Calculations on a Si_3≡Si• defect near the interface of the HfO2/SiO2/Si(001) stack (0.4 Å into the Si from interface 1, the upper (001) face of Si against SiO2, total charge +1, reaction: Si-H + H on an anion → bare Si + H2) with HISS (remark: one path at one site in one model; the reactants have a lower arrangement; the same calculation in HSE06 missed its lab check) yield an initial-state energy relative to the isolated neutral dangling bond, gas-phase H2 and a hole at the Si valence-band maximum of -0.60 eV.
Calculations on Si dangling bond back-bonded to two Si and one O near the Al2O3/Si(001) interface (0.6 Å into the Si from interface 1, the upper (001) face of Si against Al2O3, total charge +1, reaction: Si-H + H in a bond of the channel → bare Si + H2) with HISS (remark: one path at one site in one model; an end point may not be fully relaxed; the same calculation in HSE06 missed its lab check) yield an initial-state energy relative to the isolated neutral dangling bond, gas-phase H2 and a hole at the Si valence-band maximum of -0.88 eV.
Calculations on a Si dangling bond (backed by three Si) near the interface of SiO2 on Si(001) (0.7 Å into the Si from interface 2, total charge +1, reaction: Si-H + H on an anion → bare Si + H2) with DFT (r2SCAN) (remark: one path at one site in one model; the reactants have a lower arrangement; the same calculation in HSE06 missed its lab check) yield an initial-state energy relative to the isolated neutral dangling bond, gas-phase H2 and a hole at the Si valence-band maximum of 0.40 eV.